Relaxed structures from a DFT study of interstitial O near the interface of amorphous Al2O3 on amorphous SiO2

They can include metastable forms and reference structures, such as a clean host or a free molecule. Learned potentials proposed many of the starting structures, and made any amorphous part.

A periodic cell (Al52O149Si35, charge -2), relaxed in HSE06:
236
Lattice="11 0 0 0 11 0 0 0 24.3453" pbc="T T T"
Al 2.27 8.903 0.017
Al 5.359 1.076 0.117
Al 2.531 3.014 0.092
O 4.037 8.802 0.097
O 1.034 2.1 0.302
Si 7.091 7.469 0.314
O 4.088 2.242 0.364
Si 8.873 5.242 0.448
O 3.079 6.184 0.405
Al 6.003 4.879 0.697
O 2.497 10.565 0.669
Al 0.947 0.403 0.848
Al 10.518 2.948 0.806
O 9.392 1.683 0.962
O 7.674 4.41 1.208
O 6.137 6.585 1.334
Al 9.836 7.859 1.296
O 8.063 8.408 1.271
O 1.946 8.21 1.625
O 9.516 6.129 1.67
Al 4.066 9.942 1.722
O 5.099 0.461 1.781
O 2.702 3.646 1.756
Al 2.511 6.566 1.996
Al 4.205 2.833 2.135
O 5.467 4.01 2.085
O 5.42 8.848 2.247
O 10.971 3.709 2.338
Al 8.481 1.313 2.355
O 0.657 0.026 2.554
O 10.575 8.587 2.627
Al 7.104 9.248 2.663
O 7.447 10.925 2.672
O 1.255 5.693 2.898
Al 1.326 9.368 2.883
Al 10.378 5.282 2.972
Al 1.6 3.821 3.109
Al 7.105 4.149 3.06
Al 5.599 7.07 3.094
O 7.157 2.323 3.196
O 3.116 10.012 3.217
O 3.8 6.654 3.299
Al 5.928 0.96 3.367
O 9.658 1.527 3.593
O 4.429 2.087 3.723
O 8.831 4.308 3.746
O 1.658 2.164 3.872
O 6.919 8.061 3.926
Al 0.288 1.101 3.995
O 6.361 5.545 4.008
O 10.018 6.392 4.26
O 2.707 4.194 4.453
Al 10.411 8.098 4.471
O 1.132 8.658 4.456
O 5.557 10.885 4.747
Al 3.109 5.848 4.805
O 9.043 9.166 4.788
Al 3.806 10.357 4.8
Al 3.106 2.434 5.001
Al 8.963 2.434 4.971
Al 9 5.283 5.311
O 0.097 0.039 5.452
O 2.86 0.623 5.606
O 8.216 0.912 5.605
O 10.621 2.714 5.573
Al 7.577 8.292 5.613
O 3.378 8.881 5.707
O 4.429 5.563 5.855
Al 6.19 5.925 5.865
O 8.169 3.682 6.006
O 7.988 6.541 6.015
Al 9.326 10.553 5.962
O 2.049 6.564 6.114
Al 1.53 8.288 6.11
O 5.912 7.661 6.292
O 10.735 7.956 6.338
Al 6.597 0.186 6.383
Al 1.468 0.145 6.58
O 10.255 5.283 6.598
O 3.463 3.002 6.72
O 7.817 9.744 6.744
Al 10.842 3.699 6.947
Al 4.587 8.594 6.9
O 6.231 1.722 7.103
O 6.11 4.675 7.227
O 5.413 10.098 7.224
Al 7.05 3.187 7.258
Al 4.347 4.5 7.318
Al 9.985 6.826 7.538
O 1.611 9.588 7.477
O 1.381 4.101 7.696
Al 1.818 5.794 7.71
O 1.289 1.416 7.785
O 9.81 10.963 7.78
Al 2.498 2.787 8.291
O 9.976 2.932 8.328
O 3.452 5.743 8.362
O 8.964 8.071 8.423
Al 10.66 1.31 8.519
O 0.531 6.71 8.514
O 3.972 8.699 8.593
O 8.828 5.662 8.735
Al 8.761 9.805 8.692
Al 5.644 9.597 8.936
O 4.214 3.546 9.048
O 7.378 3.321 9.057
Al 2.406 9.349 9.061
O 7.212 10.411 9.252
Al 8.988 4.025 9.351
Al 7.907 7.045 9.352
O 6.317 7.883 9.58
O 4.978 0.026 9.792
Al 5.816 3.584 9.864
O 1.911 2.642 10.01
O 2.403 10.753 10.11
O 10.875 0.932 10.225
Al 3.698 5.255 10.155
Al 0.736 6.743 10.258
O 1.897 8.126 10.339
O 5.583 5.206 10.446
O 1.804 5.332 10.363
O 9.492 9.808 10.359
Al 6.615 0.57 10.503
Al 1.616 1.145 10.896
O 8.261 1.093 10.94
O 9.818 4.043 10.89
Si 9.599 0.218 11.068
O 5.898 2.323 11.134
O 7.852 6.655 11.082
O 4.04 6.83 11.091
Al 5.915 6.906 11.129
O 10.406 7.131 11.245
Al 4.013 10.704 11.199
Al 1.558 3.839 11.387
Si 2.94 7.883 11.636
O 3.35 4.011 11.797
O 3.641 9.228 12.011
O 5.809 10.822 11.973
Si 9.099 6.934 12.128
O 3.142 0.911 12.159
O 7.592 3.886 12.221
O 0.936 2.181 12.264
Si 9.18 4.142 12.372
O 10.144 0.363 12.605
Si 6.445 2.867 12.611
O 6.083 7.679 12.727
O 0.929 4.747 12.771
O 2.035 7.203 12.774
O 9.269 5.604 13.04
O 8.642 8.123 13.13
Si 10.699 1.753 13.252
O 9.678 2.975 13.346
O 5.355 3.76 13.413
Si 3.748 3.921 13.374
Si 6.135 0.15 13.513
O 6.884 1.599 13.525
Si 1.683 5.855 13.622
Si 7.136 8.318 13.747
Si 3.305 1.015 13.782
O 3.174 2.589 14.127
O 3.115 5.209 14.14
O 6.97 9.921 14.095
O 4.717 0.39 14.259
O 2.193 0.126 14.532
O 0.024 1.465 14.8
O 0.73 6.378 14.805
O 7.059 7.65 15.228
Si 1.063 0.549 15.6
Si 0.028 6.491 16.226
O 0.365 10.271 16.242
O 9.852 5.4 16.464
O 10.37 7.948 16.491
O 1.753 1.395 16.762
Si 6.894 7.8 16.815
O 5.421 7.272 17.228
O 1.181 6.28 17.32
Si 10.736 9.275 17.33
O 7.15 9.377 17.261
O 7.815 6.686 17.545
O 8.214 1.156 17.601
O 1.695 3.754 17.76
Si 8.88 5.504 17.764
O 3.237 8.291 17.937
O 8.245 3.994 17.953
Si 1.865 2.209 18.119
O 9.481 9.942 18.073
Si 7.999 10.552 18.055
Si 1.885 5.25 18.314
O 3.452 5.66 18.291
Si 4.257 7.079 18.299
O 0.746 8.931 18.528
Si 8.077 2.497 18.583
O 3.32 1.958 18.784
O 9.774 6.083 18.994
Si 2.258 8.957 19.03
O 0.782 1.651 19.203
O 6.596 2.27 19.223
O 2.696 10.474 19.26
O 7.285 10.727 19.505
O 9.13 2.425 19.83
O 1.138 5.3 19.757
O 4.789 7.206 19.832
Si 3.374 0.779 19.895
O 4.881 0.464 20.233
Si 6.403 0.938 20.151
Si 10.678 5.778 20.311
O 2.424 8.078 20.37
Si 0.855 1.424 20.823
O 9.721 4.719 21.052
Si 3.797 7.569 21.078
O 2.443 1.238 21.159
Si 9.641 3.146 21.209
O 0.015 0.186 21.384
O 10.951 6.873 21.43
O 0.171 2.701 21.518
O 6.788 1.286 21.638
O 4.484 8.816 21.829
O 3.538 6.36 22.078
O 9.96 9.05 22.166
O 8.662 2.81 22.428
Si 10.191 10.56 22.649
Si 0.007 7.914 22.659
O 8.753 0.233 22.876
Si 7.793 1.521 22.873
O 1.517 8.423 22.915
O 2.607 4.156 23.181
Si 5.066 9.217 23.262
Si 3.571 5.424 23.409
O 5.27 10.772 23.37
O 6.414 8.351 23.534
O 5.118 4.957 23.607
O 7.976 6.307 23.922
O 0 10.545 24.034
O 10.473 7.459 24.103
O 6.896 1.801 24.169
O 9.986 4.312 24.19

A periodic cell (Al52O149Si35, charge +2), relaxed in HSE06:
236
Lattice="11 0 0 0 11 0 0 0 24.3453" pbc="T T T"
Al 2.364 8.465 0.028
Al 5.355 1.021 0.075
Al 2.513 2.917 0.079
O 2.895 6.38 0.178
Si 7.128 7.474 0.248
O 1.054 1.976 0.349
Si 8.907 5.221 0.374
O 4.167 8.759 0.356
O 4.087 2.183 0.455
Al 6.019 4.878 0.534
O 2.331 10.339 0.593
Al 0.821 0.248 0.774
Al 10.534 2.86 0.765
O 9.466 1.571 1.032
O 7.668 4.396 1.126
O 6.068 6.591 1.172
Al 9.872 7.8 1.215
O 8.109 8.332 1.265
Al 3.791 10.082 1.565
O 5.115 0.238 1.712
O 2.676 3.735 1.709
O 9.5 6.074 1.66
O 1.877 8.047 1.698
Al 2.423 6.377 1.89
O 5.454 4.132 2.021
Al 4.197 2.96 2.105
Al 8.477 1.236 2.356
O 10.928 3.585 2.358
O 0.609 10.912 2.547
O 10.542 8.517 2.617
O 7.467 10.842 2.737
Al 7.444 9.093 2.847
Al 7.103 4.128 2.914
Al 10.401 5.207 2.9
O 1.214 5.58 2.886
Al 5.454 6.795 2.896
Al 1.251 9.245 2.875
O 7.112 2.289 3.043
O 5.854 8.458 3.037
Al 1.566 3.73 3.096
Al 5.928 0.888 3.202
O 3.708 6.459 3.17
O 3.082 9.904 3.159
O 4.436 2.046 3.6
O 9.595 1.42 3.718
O 8.782 4.246 3.747
O 1.689 2.055 3.796
Al 0.294 1.019 3.91
O 6.395 5.605 3.896
O 10.131 6.268 4.243
O 8.428 8.479 4.15
O 2.715 4.118 4.431
Al 10.211 8.018 4.362
O 0.943 8.717 4.576
Al 3.047 5.791 4.747
Al 3.828 10.328 4.669
O 5.535 10.939 4.702
Al 9.168 2.759 4.792
Al 3.134 2.373 4.917
O 10.792 3.017 5.409
Al 9.14 5.314 5.351
O 0.038 0.166 5.545
O 2.878 0.548 5.537
O 3.556 8.847 5.617
O 8.236 1.321 5.675
Al 6.197 5.969 5.724
O 4.411 5.726 5.813
Al 7.982 8.172 5.867
O 7.936 6.36 6.005
Al 1.868 8.364 5.991
O 8.467 3.773 6.109
O 2.006 6.616 6.085
O 6.121 7.767 6.194
O 9.845 8.062 6.194
Al 6.544 10.911 6.158
O 8.006 9.953 6.267
Al 9.459 10.962 6.371
Al 1.504 0.17 6.581
O 7.16 1.572 6.647
O 3.607 2.943 6.611
O 10.373 5.441 6.66
Al 10.936 3.832 6.913
Al 4.734 8.571 6.874
O 6.086 4.543 6.975
Al 7.281 3.343 7.239
Al 4.336 4.53 7.221
O 5.55 10.093 7.268
O 1.68 9.553 7.369
O 1.538 4.142 7.583
Al 9.887 6.873 7.606
O 1.433 1.454 7.75
Al 1.809 5.87 7.756
O 9.758 0.826 7.995
O 10.063 10.379 8.023
Al 2.623 2.795 8.207
O 3.492 5.748 8.333
O 10.165 3.193 8.405
O 0.503 6.903 8.453
O 8.811 8.08 8.539
O 4.015 8.733 8.509
O 8.734 5.666 8.722
Al 0.106 1.787 8.928
O 7.378 3.318 9.002
O 4.229 3.457 8.951
Al 2.463 9.399 9.035
Al 5.708 9.581 9.013
Al 8.891 9.67 9.231
O 7.319 10.383 9.309
Al 9.01 4.081 9.422
Al 7.777 6.977 9.417
O 6.247 7.891 9.624
O 5.076 0.054 9.779
O 1.653 2.625 9.884
Al 5.786 3.588 9.857
O 2.485 10.841 10.045
Al 3.644 5.306 10.167
O 1.721 5.385 10.206
Al 0.699 6.849 10.24
O 1.907 8.192 10.289
O 10.958 0.849 10.403
O 5.535 5.227 10.371
Al 6.692 0.586 10.58
O 9.546 9.775 10.808
O 9.881 4.058 10.931
O 8.333 1.107 11.011
Al 1.69 1.152 11.032
O 5.947 2.335 11.096
O 7.764 6.628 11.128
O 3.986 6.832 11.126
O 10.286 7.15 11.133
Al 5.851 6.918 11.223
Al 4.084 10.761 11.2
Si 9.668 0.279 11.324
Al 1.404 3.925 11.326
O 3.246 4.029 11.649
Si 2.912 7.943 11.633
O 3.676 9.266 11.935
O 5.819 10.88 12.002
Si 9.046 6.989 12.137
O 3.151 0.936 12.156
O 7.64 3.897 12.161
O 0.963 2.299 12.294
Si 9.211 4.206 12.424
Si 6.457 2.927 12.589
O 0.851 4.893 12.667
O 1.924 7.309 12.712
O 10.197 0.506 12.83
O 6.035 7.74 12.764
O 9.255 5.677 13.049
O 8.589 8.182 13.108
O 5.318 3.881 13.221
Si 3.704 3.988 13.249
Si 10.786 1.915 13.406
O 9.714 3.091 13.434
O 6.849 1.68 13.534
Si 6.129 0.211 13.564
Si 1.617 5.947 13.585
Si 3.296 1.076 13.811
Si 7.105 8.366 13.795
O 3.193 2.668 14.047
O 3.081 5.292 13.972
O 6.965 9.979 14.114
O 4.698 0.442 14.271
O 2.155 0.205 14.512
O 0.699 6.403 14.795
O 0.17 1.71 14.938
O 7.05 7.688 15.25
Si 1.088 0.607 15.677
Si 10.989 6.506 16.232
O 0.267 10.345 16.181
O 9.806 5.418 16.44
O 10.355 7.977 16.456
O 1.872 1.294 16.874
Si 6.871 7.812 16.852
O 5.395 7.274 17.223
O 1.151 6.258 17.305
Si 10.692 9.317 17.29
O 7.102 9.386 17.299
O 8.151 1.156 17.61
O 7.793 6.689 17.557
O 1.725 3.725 17.715
Si 8.84 5.485 17.753
O 8.202 3.978 17.944
O 3.212 8.321 17.922
O 9.445 9.955 18.063
Si 7.962 10.559 18.084
Si 1.894 2.207 18.187
Si 1.877 5.224 18.285
O 3.429 5.685 18.294
Si 4.225 7.107 18.288
O 0.725 8.979 18.463
Si 8.015 2.492 18.591
O 3.321 2.005 18.918
O 9.748 6.022 18.988
Si 2.221 8.993 18.998
O 6.535 2.263 19.244
O 0.77 1.678 19.253
O 2.647 10.505 19.27
O 7.283 10.74 19.557
O 1.125 5.226 19.727
O 4.744 7.274 19.834
O 9.062 2.406 19.855
Si 3.349 0.766 19.961
Si 6.348 0.93 20.163
O 4.848 0.382 20.268
Si 10.673 5.712 20.277
O 2.354 8.114 20.351
Si 0.819 1.354 20.856
Si 3.687 7.518 21.038
O 9.747 4.673 21.087
O 2.404 1.189 21.237
Si 9.595 3.104 21.225
O 0.014 0.064 21.38
O 10.972 6.823 21.38
O 0.079 2.569 21.613
O 6.652 1.323 21.677
O 3.377 6.197 21.894
O 4.309 8.606 22.059
O 9.879 8.939 22.176
O 8.591 2.818 22.461
Si 10.987 7.837 22.61
Si 10.103 10.47 22.59
O 8.684 0.202 22.757
Si 7.744 1.496 22.83
O 1.478 8.362 22.933
O 2.479 4.105 23.228
Si 3.427 5.392 23.277
Si 5.034 9.18 23.336
O 5.06 10.75 23.341
O 6.47 8.452 23.545
O 4.955 4.933 23.585
O 7.962 6.269 23.868
O 10.473 7.289 24.057
O 10.779 10.438 24.053
O 6.915 1.697 24.212
O 10.026 4.254 24.201

A periodic cell (Al52O149Si35, charge +1, net moment 1 μB), relaxed in HSE06:
236
Lattice="11 0 0 0 11 0 0 0 24.3453" pbc="T T T"
Al 2.367 8.489 0.044
Al 5.361 1.009 0.095
Al 2.528 2.919 0.091
O 2.892 6.372 0.19
O 1.069 1.978 0.344
Si 7.137 7.467 0.27
Si 8.901 5.204 0.377
O 4.174 8.755 0.363
O 4.104 2.185 0.462
Al 6.011 4.874 0.556
O 2.358 10.345 0.598
Al 10.54 2.859 0.748
Al 0.845 0.252 0.783
O 9.449 1.579 0.962
O 7.663 4.383 1.123
O 6.075 6.583 1.184
Al 9.874 7.776 1.244
O 8.119 8.319 1.283
Al 3.806 10.069 1.598
O 5.12 0.234 1.722
O 2.689 3.732 1.712
O 9.507 6.049 1.658
O 1.885 8.06 1.708
Al 2.418 6.384 1.904
O 5.451 4.136 2.041
Al 4.205 2.952 2.125
Al 8.481 1.242 2.31
O 10.944 3.587 2.328
O 0.621 10.915 2.546
O 10.547 8.505 2.632
O 7.484 10.839 2.694
Al 7.11 4.117 2.934
Al 10.38 5.174 2.921
O 1.208 5.58 2.893
Al 5.466 6.79 2.92
Al 7.449 9.101 2.868
Al 1.251 9.25 2.899
O 7.108 2.28 3.013
O 5.856 8.459 3.015
Al 1.57 3.728 3.091
Al 5.95 0.875 3.223
O 3.714 6.458 3.167
O 3.089 9.914 3.183
O 9.621 1.46 3.624
O 4.436 2.04 3.612
O 1.685 2.064 3.806
O 8.78 4.203 3.754
Al 0.283 1.034 3.92
O 6.413 5.602 3.912
O 10.095 6.244 4.246
O 8.429 8.492 4.172
O 2.715 4.116 4.426
Al 10.207 7.996 4.385
O 0.947 8.701 4.58
Al 3.051 5.787 4.742
Al 3.865 10.353 4.691
O 5.572 10.93 4.702
Al 9.071 2.64 4.848
Al 3.139 2.373 4.934
O 10.718 2.936 5.442
Al 9.1 5.255 5.351
O 0.034 0.156 5.53
O 2.88 0.559 5.548
O 8.231 1.185 5.618
O 3.565 8.854 5.609
O 4.418 5.701 5.79
Al 6.209 5.968 5.766
Al 7.981 8.185 5.896
O 7.954 6.361 6.028
Al 1.886 8.366 5.986
O 8.362 3.733 6.104
O 2.005 6.612 6.061
Al 6.635 0.078 6.191
O 6.119 7.749 6.184
O 9.864 8.037 6.195
O 8.008 9.919 6.366
Al 9.423 10.991 6.354
Al 1.489 0.17 6.574
O 3.595 2.971 6.627
O 10.352 5.394 6.643
Al 4.768 8.613 6.848
O 6.562 1.686 6.924
Al 10.916 3.793 6.912
O 6.081 4.637 7.083
Al 7.167 3.289 7.25
Al 4.331 4.557 7.228
O 5.601 10.1 7.227
O 1.687 9.55 7.361
O 1.517 4.134 7.576
Al 9.866 6.842 7.583
Al 1.788 5.862 7.717
O 1.431 1.451 7.753
O 9.76 0.822 8.002
O 10.106 10.387 8.007
Al 2.615 2.805 8.207
O 3.46 5.769 8.318
O 10.166 3.189 8.42
O 0.491 6.881 8.431
O 8.817 8.083 8.525
O 4.032 8.759 8.486
O 8.764 5.686 8.73
Al 0.096 1.777 8.923
O 7.383 3.36 9.032
O 4.194 3.504 8.992
Al 2.476 9.401 9.015
Al 5.726 9.613 8.965
Al 8.902 9.683 9.182
O 7.33 10.392 9.314
Al 9.002 4.088 9.407
Al 7.782 6.991 9.404
O 6.251 7.903 9.614
O 5.078 0.064 9.767
O 1.65 2.624 9.889
Al 5.793 3.605 9.854
O 2.486 10.837 10.04
Al 3.639 5.292 10.142
O 1.715 5.379 10.219
Al 0.693 6.842 10.21
O 1.903 8.189 10.268
O 10.959 0.848 10.407
O 5.531 5.236 10.384
Al 6.692 0.595 10.558
O 9.543 9.776 10.777
O 9.866 4.061 10.931
O 8.328 1.111 11.025
Al 1.69 1.15 11.021
O 5.94 2.345 11.097
O 7.77 6.635 11.118
O 3.977 6.831 11.105
O 10.305 7.151 11.141
Al 5.845 6.927 11.195
Al 4.085 10.755 11.178
Si 9.661 0.271 11.311
Al 1.401 3.923 11.325
Si 2.906 7.941 11.611
O 3.237 4.022 11.662
O 3.667 9.264 11.925
O 5.817 10.881 11.989
O 3.153 0.932 12.148
Si 9.05 6.988 12.123
O 7.629 3.906 12.191
O 0.962 2.289 12.298
Si 9.204 4.207 12.421
Si 6.448 2.925 12.589
O 0.85 4.881 12.68
O 1.933 7.307 12.709
O 10.188 0.494 12.823
O 6.031 7.735 12.752
O 9.256 5.68 13.046
O 8.59 8.179 13.103
O 5.308 3.868 13.239
Si 3.696 3.981 13.253
Si 10.776 1.906 13.393
O 9.713 3.089 13.431
Si 6.125 0.207 13.547
O 6.841 1.676 13.536
Si 1.622 5.946 13.575
Si 3.296 1.069 13.797
Si 7.101 8.363 13.776
O 3.078 5.285 13.984
O 3.185 2.658 14.054
O 6.958 9.974 14.105
O 4.696 0.431 14.263
O 2.156 0.198 14.506
O 0.708 6.414 14.791
O 0.155 1.694 14.93
O 7.043 7.686 15.238
Si 1.091 0.607 15.664
Si 0.002 6.511 16.226
O 0.289 10.34 16.191
O 9.825 5.418 16.447
O 10.359 7.978 16.461
Si 6.88 7.814 16.838
O 1.871 1.308 16.858
O 5.406 7.281 17.233
O 1.165 6.271 17.301
Si 10.704 9.315 17.293
O 7.119 9.388 17.285
O 7.803 6.691 17.544
O 8.162 1.16 17.601
O 1.738 3.738 17.709
Si 8.854 5.493 17.754
O 8.216 3.986 17.949
O 3.225 8.33 17.933
O 9.458 9.961 18.062
Si 7.973 10.562 18.072
Si 1.902 2.217 18.171
Si 1.885 5.236 18.283
O 3.437 5.694 18.3
Si 4.236 7.114 18.298
O 0.732 8.97 18.471
Si 8.027 2.494 18.587
O 3.332 2.007 18.896
O 9.753 6.043 18.993
Si 2.229 8.997 19.006
O 0.78 1.698 19.242
O 6.547 2.264 19.237
O 2.642 10.513 19.27
O 7.287 10.738 19.541
O 1.126 5.236 19.722
O 9.075 2.401 19.846
O 4.752 7.274 19.844
Si 3.356 0.776 19.948
O 4.855 0.385 20.248
Si 6.358 0.928 20.155
Si 10.677 5.721 20.283
O 2.368 8.12 20.36
Si 0.829 1.368 20.844
O 9.743 4.671 21.069
Si 3.698 7.52 21.054
O 2.415 1.209 21.221
Si 9.597 3.104 21.22
O 0.027 0.071 21.351
O 10.982 6.812 21.402
O 0.084 2.576 21.605
O 6.664 1.309 21.668
O 3.383 6.199 21.905
O 4.333 8.607 22.064
O 9.913 8.947 22.163
O 8.585 2.816 22.445
Si 0.006 7.843 22.625
Si 10.13 10.48 22.576
O 8.703 0.201 22.732
Si 7.752 1.487 22.828
O 1.503 8.359 22.935
O 2.491 4.099 23.23
Si 3.43 5.393 23.293
O 5.076 10.747 23.343
Si 5.047 9.177 23.353
O 4.961 4.938 23.593
O 6.481 8.447 23.563
O 7.976 6.272 23.875
O 10.823 10.465 24.024
O 10.491 7.318 24.074
O 6.917 1.684 24.201
O 10.019 4.249 24.177

A periodic cell (Al52O148Si35), relaxed in r2SCAN:
235
Lattice="11 0 0 0 11 0 0 0 24.3453" pbc="T T T"
Al 5.66 1.088 0.132
O 7.388 1.521 0.145
O 1.2 2.118 0.093
O 4.421 2.295 0.147
Al 2.051 9.206 0.06
Si 6.999 7.38 0.249
O 3.875 8.949 0.2
Si 8.855 5.215 0.448
O 3.2 6.194 0.508
Al 10.763 3.01 0.654
Al 5.945 4.844 0.789
Al 0.79 0.566 0.94
O 9.956 1.462 0.916
O 2.495 10.775 0.908
O 7.977 8.421 1.082
O 7.666 4.368 1.217
Al 9.738 7.868 1.166
O 6.156 6.557 1.421
O 9.541 6.129 1.646
O 2.84 3.312 1.731
O 1.801 8.35 1.684
Al 4.117 10.086 1.705
O 5.15 0.702 1.858
Al 2.551 6.747 1.987
Al 8.605 1.289 2.069
Al 4.369 2.556 2.121
O 0.126 3.738 2.236
O 5.497 3.915 2.174
O 5.488 8.948 2.262
O 10.195 8.735 2.544
Al 7.206 9.28 2.543
O 7.545 10.962 2.583
O 0.661 0.122 2.683
Al 10.477 5.274 2.916
O 1.393 5.715 2.892
Al 1.567 9.633 2.932
Al 1.773 3.806 3.031
Al 7.127 4.173 3.077
Al 5.664 7.182 3.119
O 7.29 2.359 3.302
O 3.845 6.816 3.314
O 3.269 10.098 3.285
O 9.633 1.588 3.436
Al 6.1 0.989 3.462
O 8.892 4.382 3.651
O 4.534 2.025 3.848
O 7.176 8.154 3.901
O 1.672 2.245 3.999
Al 0.212 1.288 4.093
O 6.408 5.615 4.056
Al 10.425 8.104 4.125
O 2.92 4.216 4.34
O 10.174 6.383 4.272
O 1.094 8.698 4.401
Al 3.104 5.885 4.712
O 5.72 10.826 4.739
Al 8.788 2.392 4.786
Al 3.983 10.448 4.856
Al 3.185 2.465 5.01
Al 9.02 5.247 5.228
O 9.476 8.845 5.358
O 0.088 0.09 5.457
O 8.256 0.838 5.539
O 10.486 2.668 5.457
O 3.567 8.842 5.588
O 2.929 0.601 5.666
Al 7.71 8.255 5.68
O 8.048 3.682 5.869
O 4.346 5.764 5.907
Al 6.151 5.899 5.862
Al 1.906 8.372 5.905
O 1.891 6.619 6.007
O 8.141 6.509 6.139
Al 9.393 10.552 6.052
O 6.042 7.64 6.263
Al 6.633 0.139 6.366
Al 1.47 0.165 6.543
O 10.185 5.181 6.588
O 3.406 3.068 6.705
O 7.807 9.755 6.716
Al 10.758 3.565 6.894
Al 4.679 8.512 6.885
O 6.185 1.698 6.96
Al 6.961 3.173 7.18
O 6.009 4.664 7.185
O 5.396 10.069 7.182
Al 4.223 4.591 7.313
O 1.569 9.498 7.301
O 1.272 4.085 7.617
Al 1.605 5.811 7.625
Al 9.537 6.482 7.637
O 1.214 1.42 7.74
O 9.814 10.863 7.832
Al 2.418 2.815 8.274
O 9.861 2.847 8.292
O 3.245 5.789 8.318
O 0.242 6.741 8.352
O 8.787 7.975 8.405
O 3.901 8.683 8.5
Al 10.62 1.255 8.553
Al 8.686 9.744 8.733
O 8.577 5.536 8.819
Al 5.56 9.63 8.925
O 7.232 3.239 9
O 4.076 3.598 9.017
Al 2.334 9.33 8.977
O 7.142 10.427 9.209
Al 8.851 3.863 9.4
Al 7.707 7.018 9.431
O 6.167 7.922 9.613
O 4.892 0.074 9.721
Al 5.686 3.608 9.83
O 1.754 2.649 9.957
O 2.314 10.767 9.985
Al 3.518 5.262 10.134
Al 0.532 6.775 10.135
O 10.804 0.869 10.245
O 1.746 8.118 10.216
O 1.58 5.353 10.259
O 5.453 5.243 10.389
O 9.373 9.768 10.4
Al 6.538 0.61 10.46
Al 1.542 1.146 10.88
O 8.199 1.114 10.89
O 9.787 3.982 10.877
Si 9.507 0.196 11.098
O 5.787 2.334 11.08
O 7.665 6.64 11.135
O 3.866 6.822 11.079
O 10.199 7.12 11.138
Al 3.933 10.72 11.131
Al 5.737 6.92 11.19
Al 1.342 3.863 11.324
Si 2.755 7.896 11.571
O 3.181 4.062 11.689
O 3.5 9.236 11.893
O 5.722 10.826 11.912
O 3.041 0.927 12.067
O 7.527 3.876 12.109
Si 8.957 6.937 12.129
O 0.823 2.188 12.242
Si 9.113 4.131 12.363
Si 6.346 2.903 12.55
O 10.032 0.364 12.637
O 0.777 4.774 12.731
O 1.817 7.251 12.697
O 5.936 7.697 12.784
O 9.175 5.599 13.017
O 8.519 8.129 13.126
Si 10.613 1.759 13.277
O 5.243 3.84 13.278
Si 3.627 3.979 13.266
O 9.568 2.968 13.357
Si 6.035 0.176 13.463
O 6.774 1.636 13.463
Si 1.535 5.892 13.577
Si 3.197 1.056 13.704
Si 7.023 8.342 13.782
O 3.076 2.636 14.018
O 3.005 5.273 14.025
O 6.867 9.959 14.071
O 4.605 0.424 14.176
O 2.083 0.158 14.431
O 10.973 1.516 14.826
O 0.633 6.386 14.807
O 7.008 7.719 15.283
Si 1.023 0.562 15.585
O 0.315 10.275 16.198
Si 0.026 6.475 16.281
O 9.855 5.38 16.55
O 10.388 7.935 16.586
O 1.806 1.336 16.744
Si 6.88 7.829 16.886
O 1.237 6.227 17.308
O 5.415 7.298 17.311
Si 10.734 9.312 17.348
O 7.123 9.4 17.374
O 7.816 6.696 17.574
O 8.124 1.181 17.703
O 1.951 3.715 17.709
Si 8.879 5.52 17.846
O 3.217 8.343 17.984
Si 2.047 2.164 18.086
O 8.265 4.004 18.114
O 9.484 9.992 18.086
Si 7.993 10.567 18.154
Si 1.951 5.207 18.316
O 3.48 5.724 18.433
Si 4.255 7.157 18.393
O 0.762 9.075 18.556
O 3.51 1.826 18.716
Si 8.126 2.494 18.725
O 9.778 6.139 19.062
Si 2.253 8.996 19.098
O 0.971 1.69 19.224
O 2.798 10.449 19.488
O 6.74 2.295 19.569
O 1.099 5.129 19.702
O 7.4 10.714 19.672
O 9.29 2.312 19.871
O 4.777 7.387 19.922
Si 3.538 0.786 19.963
Si 10.692 5.673 20.319
O 5.012 0.483 20.441
Si 6.55 0.901 20.395
O 2.33 8.039 20.405
Si 1.07 1.542 20.847
O 9.657 4.648 21.038
Si 3.732 7.668 21.15
O 2.654 1.413 21.197
Si 9.771 3.08 21.227
O 0.284 0.285 21.47
O 0.344 2.81 21.51
O 0.094 6.648 21.511
O 6.943 1.103 21.945
O 4.279 8.996 21.917
O 10.332 9.003 21.978
O 3.618 6.429 22.142
O 8.924 2.598 22.512
Si 0.181 7.78 22.631
Si 10.528 10.448 22.617
O 9.071 0.014 23.01
Si 8.124 1.305 23.022
O 1.673 8.229 23.031
O 2.676 4.219 23.229
Si 4.952 9.182 23.351
Si 3.637 5.486 23.457
O 6.145 8.086 23.477
O 5.187 5.003 23.645
O 5.516 10.632 23.639
O 7.955 6.255 23.91
O 10.438 7.465 24.026
O 0.387 10.33 24.03
O 9.962 4.295 24.163
Al 2.772 2.918 24.321
